Simulation summary

orthorhombic Al6Mn | r²SCAN | density: 3.40 g/cm^3 | signed distance to the hull of all other phases (positive above): 16 meV atom⁻¹ | cohesion energy: 3.66 eV per atom | total density of states (TDOS) at E_F: 0.30 per eV per atom; vs experimental value: density = 3.3065 g/cm³ (single crystal, contains slight Zn, Zn0.03Mn0.96Al6, X-ray density)
Ho2Ni3Ir (R-3m), (10-11) surface | RPBE | CO adsorption energy using the revised PBE functional of Hammer, Hansen and Nørskov: -2.46 eV